Calculated properties

orthorhombic zinc beryllium telluride ZnBeTe$_2$ (space group Pmn2$_1$, no. 31), temperature: 300 by Boltzmann equation in PET-MAD, on a structure that the potential relaxed and DFT didn't → relative coherence contribution to the lattice thermal conductivity at room temperature (BTE, machine-learned potential) 0.21 %, proportion of heat-carrying phonon scattering due to 4-phonon interactions at room temperature (Peierls-Boltzmann equation, machine-learning force field) 9.1 %, cutoff MFP giving half of the total lattice thermal conductivity at room temperature by the BTE with a machine-learned force field 322.1 nm, κ$_{ph}$(300 K) along a from Boltzmann transport with a machine-learned force field 21.56 W m⁻¹ K⁻¹, lattice thermal conductivity along the b axis at room temperature from the Boltzmann transport equation with a machine-learning potential 19.96 W m⁻¹ K⁻¹, lattice thermal conductivity along the c axis at room temperature (BTE, MLIP) 19.86 W m⁻¹ K⁻¹
orthorhombic VReN$_4$H$_4$ (space group Pmma, no. 51) by r2SCAN+rVV10 → calculated smallest direct gap 1.82 eV
SrCN2 (space group C2/m) by r2SCANh → calculated energy band gap 4.76 eV
monoclinic Be$_2$SiO$_4$ (beryllium orthosilicate) (space group Pc, no. 7) by r2SCAN, Reuss's bound at 300 K → B$_R$ (300 K, r2SCAN) 138.9 GPa; vs measured: Be2SiO4 (phenakite, R-3): bulk modulus 208.6 GPa (298 K)
triclinic scandium hafnium oxide Sc$_4$Hf$_3$O$_{12}$ (space group P$\bar{1}$, no. 2) by r²SCAN → magnetic moment 0.00 μB/atom
Sn2GeAs2 (space group R-3m) by r²SCAN → Fermi velocity (RMS average) 9.55 10⁵ m/s, ħω_p,a 4.92 eV, plasma frequency along the b axis 4.92 eV, ω$_p$,c 5.93 eV
Zr3NiAl2N (space group Fd-3m) by PBEsol → magnetic moment 0.00 μB/atom
trigonal sodium silicide NaSi$_2$ (space group P$\bar{3}$m1, no. 164) by r²SCAN → mean atomic volume 21.9 Å3/atom